Simulation summary

| formula | space group | functional | result | experiment |
|---|---|---|---|---|
| Fe5(PO4)4 | P-1, no. 2 | HSE06 | calculated minimum direct energy gap 0.90 eV | - |
| LuWO4 | P2/c, no. 13 | HSE06 | calculated minimum direct energy gap 1.76 eV | - |
| Ga10Si2O19 | Pm, no. 6 | HSE06 | calculated minimum direct energy gap 4.50 eV | - |
| KPO2NH | R-3, no. 148 | HSE06 | calculated minimum direct energy gap 7.18 eV | - |
| Cu2ZrSe3 | C2/m, no. 12 | HSE06 | calculated minimum direct energy gap 1.28 eV; calculated E_g^SOC 0.94 eV | - |
| CdGeO3 ilmenite | R-3, no. 148 | HSE06 | calculated minimum direct energy gap 3.59 eV; calculated E_g^SOC 3.43 eV | - |
| Cu3AsSe2S2 | C2, no. 5 | HSE06 | calculated minimum direct energy gap 0.41 eV; calculated E_g^SOC 0.27 eV | - |
| Bi2SnTe4 | R-3m | HSE06+D3 | calculated minimum direct energy gap 0.62 eV; calculated E_g^SOC 0.06 eV; crystallographic density D_x 7.78 g/cm^3; signed distance to the hull of all other phases (positive above) -1 meV per atom | density = 7.49 g/cm³ (trigonal, calculated from lattice parameters) |